{"compound": "monoclinic Si3Ge3N8", "space_group": "Pm, monoclinic", "method": "PET-OMat-S (machine-learned potential)", "energy of mixing from Si3N4 and Ge3N4 in the P63/m structure [meV/atom]": 13.84}